1. clean (100) surface of TiN, reaction Ru(tmm)(CO)3 → Ru(tmm)(CO)2* + CO* (Ru(tmm)(CO)3 = tricarbonyl(trimethylenemethane)ruthenium) at a full inhibitor layer of CF3C2H4SH (bound by CF3C2H4SH → C3H4SF3* + ½ H2; 5.6 per nm²), less one molecule per cell,, slab cell with a surface area of 1.78 nm²: rev-vdW-DF2//r2SCAN+rVV10 (remark: not checked against measurements; a structure isn't fully relaxed; from a constrained structure, not a true saddle; its electronic state is in doubt) activation barrier (from the adsorbed state) 3.37 eV
2. distorted cubic TaN(100), bare, reaction butanal → C4H7O* + H* (by C-H scission, on the surface's metal atoms), slab cell with a surface area of 1.54 nm²: optB88-vdW//r2SCAN+rVV10 (remark: r2SCAN+rVV10 missed its lab check on barriers; a bond of the adsorbed molecule is much longer than in the gas; a lower path may exist; a structure isn't fully relaxed; its electronic state is in doubt; the ideal slab's distortion is peculiar to this cell) activation barrier (from the adsorbed state) 1.27 eV
3. hydroxylated monoclinic ZrO2(-111), with 4.5 bridging OH per nm², carrying the product of Ru(chd)(CO)3 → Ru(chd)(CO)2* + CO, reaction Ru(chd)(CO)2* + H2 → Ru(chd)(CO)2(H2) (which leaves the surface), 1.33 nm² cell: r2SCAN+rVV10 (remark: not checked against measurements) activation barrier (from the adsorbed state) 0.77 eV, transition-state energy (relative to the separated reactants) 0.65 eV, reaction energy (from the separated reactants to the adsorbed products) 0.19 eV, reaction energy (from the separated reactants to the separated products) 0.91 eV, desorption energy of the gaseous product 0.72 eV
4. α-cristobalite SiO2(101) surface with 4.9 Si-H groups per nm², reaction Si-H* + Hf(NEtMe)4 → Si-Hf(NEtMe)3* + HNEtMe (Hf(NEtMe)4 = tetrakis(ethylmethylamido)hafnium), slab cell with a surface area of 1.63 nm²: HSE06-D3(BJ)//r2SCAN+rVV10 (remark: r2SCAN+rVV10 missed its lab check on barriers) activation barrier (from the adsorbed state) 1.33 eV, transition-state energy (relative to the separated reactants) 0.47 eV
5. non-crystalline HfO2 with 6.7 surface OH groups per square nanometer, reaction O-H* + ZnEt2 → O-ZnEt* + C2H6 (ZnEt2 = diethylzinc), slab cell with a surface area of 1.19 nm²: r2SCAN+rVV10 (remark: this method missed its lab check on barriers; one patch of a glass that a learned potential made) activation barrier (from the adsorbed state) 0.61 eV, transition-state energy (relative to the separated reactants) -0.45 eV
6. bare Co(0001) slab, reaction Mo(NtBu)2(NMe2)2 → Mo(NtBu)2(NMe2)* + NMe2* (Mo(NtBu)2(NMe2)2 = bis(tert-butylimido)bis(dimethylamido)molybdenum), slab cell with a surface area of 1.47 nm²: optB88-vdW//r2SCAN+rVV10 (remark: r2SCAN+rVV10 missed its lab check on barriers; from a constrained structure, not a true saddle) activation barrier (from the adsorbed state) 0.15 eV, transition-state energy (relative to the separated reactants) -2.18 eV
7. bare Mo(110), reaction MoO2Cl2 → MoO2Cl2* (between the inhibitors) at a full inhibitor layer of butanethiol (bound by BuSH → C4H9S* + ½ H2; 5.9 per nm²), less one molecule per cell,, 1.54 nm² cell: r2SCAN+rVV10 (remark: not checked against measurements; the adsorbed precursor is ionized, so this holds only at about one per cell; the top may be a constrained point on the way into the layer) activation barrier (from the adsorbed state) 0.44 eV
8. native oxide of Co metal (wurtzite CoO(0001) model, 5.7 bridging OH groups per nm²), reaction C2H5O* → C2H4 + OH* at a full inhibitor layer of ethanol (bound by EtOH + OH* → C2H5O* + H2O; 5.7 per nm²), slab cell with a surface area of 1.40 nm²: optB88-vdW//r2SCAN+rVV10 (remark: r2SCAN+rVV10 missed its lab check on layers' densities and losses; the initial surface has a lower form; the reference surface relaxed to a lower form; this method nearly closes the oxide's gap) activation barrier 1.94 eV, reaction energy (to the adsorbed products) 0.17 eV, reaction energy (to the separated products) 0.97 eV
9. Ge(100) (2×1) reconstructed surface with every dimer atom capped by one H, reaction Ge-H* + Si2H6 → Ge-SiH2(SiH3)* + H2, slab cell with a surface area of 1.28 nm²: r2SCAN+rVV10 (remark: this method missed its lab check on barriers; other bonds change too) activation barrier (from the adsorbed state) 1.83 eV, transition-state energy (relative to the separated reactants) 1.46 eV
10. bare W(110) slab, reaction C6H9* + H2 → BuCCH + H* at a full inhibitor layer of 1-hexyne (bound by BuCCH → C6H9* + ½ H2; 5.4 per nm²), slab cell with a surface area of 1.48 nm²: optB88-vdW//r2SCAN+rVV10 (remark: r2SCAN+rVV10 missed its lab check on layers' densities and losses; a barrierless path may exist; a higher saddle may lie on the way; a lower path may exist; the saddle may be that of another motion) activation barrier (from the adsorbed state) 0.46 eV, transition-state energy (relative to the separated reactants) 0.44 eV, largest barrier from a minimum on the path itself 1.11 eV
11. hydroxylated wurtzite ZnO(0001), with 5.6 bridging OH per nm², reaction O-H* + Ru(EtCp)2 → O-Ru(EtCp)* + EtCpH (Ru(EtCp)2 = bis(ethylcyclopentadienyl)ruthenium), 1.08 nm² cell: HSE06-D3(BJ)//r2SCAN+rVV10 (remark: r2SCAN+rVV10 missed its lab check on barriers; a higher saddle may lie on the way; the polar slab has an unscreened field) activation barrier (from the adsorbed state) 2.14 eV, transition-state energy (relative to the separated reactants) 0.97 eV
12. amorphous MoO3 with 4.1 OH/nm² (model of the native oxide on Mo), reaction C2H3O2* + H2O → AcOH + OH* at a full inhibitor layer of acetic acid (bound by AcOH + OH* → C2H3O2* + H2O; 4.1 per nm²), slab cell with a surface area of 1.46 nm²: optB88-vdW//r2SCAN+rVV10 (remark: r2SCAN+rVV10 missed its lab check on layers' densities and losses; from a constrained structure, not a true saddle; one patch of a glass that a learned potential made) activation barrier (from the adsorbed state) 0.48 eV, transition-state energy (relative to the separated reactants) 0.06 eV
13. β-Si3N4(0001) with 6.0 Cl and 6.0 NH per nm², reaction Ru(dmbd)(CO)3 → Ru(dmbd)(CO)2* + CO (Ru(dmbd)(CO)3 = tricarbonyl(2,3-dimethylbutadiene)ruthenium), 1.50 nm² cell: ωB97M-V//r2SCAN+rVV10 (remark: r2SCAN+rVV10 missed its lab check on barriers) activation barrier (from the adsorbed state) 1.54 eV, transition-state energy (relative to the separated reactants) 1.00 eV
14. bare Ru(0001) slab, reaction C8H17S* → C8H16 + SH* at a full inhibitor layer of 1-octanethiol (bound by OctSH → C8H17S* + ½ H2; 5.7 per nm²), slab cell with a surface area of 1.57 nm²: optB88-vdW//r2SCAN+rVV10 (remark: r2SCAN+rVV10 missed its lab check on layers' densities and losses) activation barrier 1.55 eV, reaction energy (to the adsorbed products) 1.15 eV, reaction energy (to the separated products) 2.69 eV, desorption energy of the gaseous product 1.54 eV
15. Si0.5Ge0.5(100)-(2×1), with one H on each dimer atom, reaction Si-H* + GeCl4 → Si-Cl* + GeHCl3, 1.22 nm² cell: HSE06-D3(BJ)//r2SCAN+rVV10 (remark: r2SCAN+rVV10 missed its lab check on barriers; one random arrangement of the alloy) activation barrier (from the adsorbed state) 1.33 eV, transition-state energy (relative to the separated reactants) 0.81 eV
16. H/4H-SiC(0001) (one H on every first-layer Si), reaction Ru(dmbd)(CO)3 → Ru(dmbd)(CO)2* + CO (Ru(dmbd)(CO)3 = tricarbonyl(2,3-dimethylbutadiene)ruthenium), slab cell with a surface area of 0.98 nm²: r2SCAN+rVV10 (remark: this method missed its lab check on barriers; on the hexagonally stacked one of this polytype's two terraces) activation barrier (from the adsorbed state) 1.76 eV, transition-state energy (relative to the separated reactants) 1.31 eV
17. (NH2 + H)/Si(100)-(2×1) (1 NH2 and 1 H per dimer, all NH2 on the same side of the row), reaction Si-H* + MoOCl4 → Si-(MoOCl4·H)*, slab cell with a surface area of 1.18 nm²: rev-vdW-DF2//r2SCAN+rVV10 (remark: r2SCAN+rVV10 missed its lab check on barriers; an electron probably moves on adsorption) activation barrier (from the adsorbed state) 1.00 eV
18. amorphous TiO2 with 4.1 OH per nm², carrying the product of O-H* + Mo(MeCp)(CO)2(NO) → O-Mo(CO)2(NO)* + MeCpH, reaction Mo(CO)2(NO)* + H2 → MoH(CO)2(NO)* + H* (with that H on an atom that held the fragment), 1.46 nm² cell: HSE06-D3(BJ)//r2SCAN+rVV10 (remark: not checked against measurements; one patch of a glass that a learned potential made) activation barrier (from the adsorbed state) 1.03 eV, transition-state energy (relative to the separated reactants) 0.61 eV, reaction energy (from the separated reactants to the adsorbed products) -0.38 eV
19. amorphous Si2N2O (1.7 NH2/nm², 3.4 OH/nm², 3.4 NH/nm²), reaction Mo(PhEt)2 → Mo(PhEt)* + PhEt (Mo(PhEt)2 = bis(ethylbenzene)molybdenum), slab cell with a surface area of 1.18 nm²: r2SCAN+rVV10 (remark: this method missed its lab check on barriers; a lower path may exist; a spin crossing wasn't calculated; a structure isn't fully relaxed; crowded by its periodic images; its edge-sharing tetrahedra may be unusually reactive; one patch of a glass that a learned potential made; the products lie above the transition state; the saddle may be that of another motion; the slab has a lower form) activation barrier (from the adsorbed state) 2.95 eV, transition-state energy (relative to the separated reactants) 1.99 eV
20. hydroxylated hexagonal La2O3(0001) (10.0 OH/nm²), reaction MoF6 → MoF5* + F*, slab cell with a surface area of 1.20 nm²: r2SCAN+rVV10 (remark: this method missed its lab check on barriers; includes a surface proton's move; other bonds change too; the slab has a lower form; the surface has many forms, and lower ones may exist) activation barrier (from the adsorbed state) 0.83 eV
21. non-crystalline InGaZnO4 with 6.9 surface OH groups per square nanometer, reaction Hf(NEtMe)4 → Hf(NEtMe)3* + NEtMe* (Hf(NEtMe)4 = tetrakis(ethylmethylamido)hafnium), slab cell with a surface area of 2.33 nm²: optB88-vdW//r2SCAN+rVV10 (remark: r2SCAN+rVV10 missed its lab check on barriers; a higher saddle may lie on the way; a lower path may exist; includes a rearrangement of the surface; one patch of a glass that a learned potential made; the adsorbed molecule has a nearly broken bond; the slab has a lower form) activation barrier (from the adsorbed state) 1.21 eV
22. O-Mo(NtBu)2(NMe2)* on amorphous Ta2O5 (4.7 OH nm⁻²) formed from (tBuN)2(NMe2)2Mo and O-H* by HNMe2 elimination, reaction Mo(NtBu)2(NMe2)* + H2 → MoH(NtBu)2* + HNMe2, slab cell with a surface area of 1.27 nm²: optB88-vdW//r2SCAN+rVV10 (remark: not checked against measurements; one patch of a glass that a learned potential made; the reference surface relaxed to a lower form; the slab has a lower form) activation barrier (from the adsorbed state) 1.14 eV, transition-state energy (relative to the separated reactants) 1.07 eV, reaction energy (from the separated reactants to the adsorbed products) -0.38 eV, reaction energy (from the separated reactants to the separated products) 0.96 eV, desorption energy of the gaseous product 1.35 eV
23. Cu2O(100) with 5.6 bridging OH per nm² (a model of copper's native oxide), carrying the product of O-H* + RuCpEt(CO)2 → O-RuEt(CO)2* + CpH, reaction RuEt(CO)2* + H2 → RuH(CO)2* + C2H6, slab cell with a surface area of 1.43 nm²: optB88-vdW//r2SCAN+rVV10 (remark: not checked against measurements; a higher saddle may lie on the way; the path was followed in a higher electronic state; the precursor's own reaction is doubtful) activation barrier (from the adsorbed state) 1.20 eV, transition-state energy (relative to the separated reactants) 1.12 eV
24. non-crystalline Al2O3 with 7.2 surface OH groups per square nanometer, reaction [C2H3O2]* + MoO2(acac)2 → acac* + [C2H3O2]MoO2(acac)* (MoO2(acac)2 = bis(acetylacetonato)dioxomolybdenum) at a full inhibitor layer of acetic acid (bound by AcOH + OH* → C2H3O2* + H2O; 5.4 per nm²), slab cell with a surface area of 1.11 nm²: optB88-vdW//r2SCAN+rVV10 (remark: not checked against measurements; a higher saddle may lie on the way; crowded by its periodic images; from a constrained structure, not a true saddle; one patch of a glass that a learned potential made; the reference layer relaxed to a lower form; the slab has a lower form) activation barrier (from the adsorbed state) 2.80 eV
25. hydroxylated rutile SnO2(110) (4.7 terminal and 4.7 bridging OH per nm²), reaction O-H* + Ru(dmbd)(CO)3 → O-Ru(CO)3(dmbd·H)* (Ru(dmbd)(CO)3 = tricarbonyl(2,3-dimethylbutadiene)ruthenium), slab cell with a surface area of 1.29 nm²: HSE06-D3(BJ)//r2SCAN+rVV10 (remark: r2SCAN+rVV10 missed its lab check on barriers; other bonds change too; sensitive to the slab's thickness; the saddle may be that of another motion) activation barrier (from the adsorbed state) 1.22 eV, transition-state energy (relative to the separated reactants) 0.51 eV